DFT results

Formula, Space group, Functional, Result
Ba7Y3O2, "Cmmm, #65", PBEsol, lowest optical phonon at the zone centre (negative if imaginary) 38.43 cm⁻¹
tricalcium tungstate, "P2_1/c, #14", RS-DDH, calculated smallest direct gap 5.540 eV